DFT results

We ran vdW-DF-cx on LaY3O4I4 in I4mm and found that its energy of mixing from LaOI and YOI in the P4/nmm structure is 13.60 meV/atom.